First-principles data

ZrTiO4 [P21/m] by PBEsol → shortest interatomic distance 1.743 Å
hcp silver, (0001) face, 19.1 Å thick by EAM (force field) → E_surf 0.62 J m⁻² [observed: Ag (Fm-3m): mean surface energy 1.1 J/m² (at the melting point)]